1. GaP, complex formed by a P-site vacancy and a Ga-site vacancy, charge +1, spin 1/2, about Cs symmetry, nucleus: P with 4 Ga at 2.36 to 2.38 Å, 3.86 Å from the atom with the most spin, mean of 2 alike: DD-PBE0 on HSE06 geometries (remark: the isotropic part lacks core polarization) isotropic hfcc a(³¹P) 28.1 MHz, anisotropic part of the ³¹P hyperfine tensor, (A∥ − a_iso)/2 18.0 MHz
2. 4H-SiC, complex formed by O in an interstitial position and substitutional P on the Si site, 4H polytype, charge 0, spin 1/2, on the hexagonal site of Si, about Cs symmetry, nucleus: P with 1 O at 1.59 Å and 3 C at 1.81 to 1.83 Å, part of the defect and with the most spin: PBEsol on HSE06 geometries (remark: this charge is never the stable one; the isotropic part lacks core polarization; in a test radical the isotropic part was over 25% off the all-electron value) isotropic hfcc a(³¹P) 449 MHz, anisotropic part of the ³¹P hyperfine tensor, (A∥ − a_iso)/2 74.4 MHz
3. beta-Si3N4 (P63/m), P on Si's site next to interstitial H, charge -1, spin 1/2, about C1 symmetry, nucleus: P with 2 N at 1.74 to 1.76 Å, part of the defect and with the most spin: PBEsol on HSE06 geometries (remark: this charge is never the stable one; the isotropic part lacks core polarization; in a test radical the isotropic part was over 25% off the all-electron value) isotropic hfcc a(³¹P) 220 MHz, anisotropic part of the ³¹P hyperfine tensor, (A∥ − a_iso)/2 247 MHz
4. alpha-quartz SiO2 (P3221), P on O's site, charge 0, spin 1/2, about C1 symmetry, nucleus: P with 2 Si at 2.16 to 2.17 Å, part of the defect and with the most spin: r2SCAN on HSE06 geometries (remark: the isotropic part lacks core polarization) isotropic hfcc a(³¹P) 241 MHz, anisotropic part of the ³¹P hyperfine tensor, (A∥ − a_iso)/2 278 MHz
5. InP, substitutional O on the P site, charge 0, spin 1/2, about Td symmetry, nucleus: P with 4 In at 2.55 to 2.58 Å, 4.09 Å from the atom with the most spin, mean of 12 alike: PBEsol on HSE06 geometries (remark: the isotropic part lacks core polarization; in a test radical the isotropic part was over 25% off the all-electron value) isotropic hfcc a(³¹P) 39.8 MHz, anisotropic part of the ³¹P hyperfine tensor, (A∥ − a_iso)/2 5.70 MHz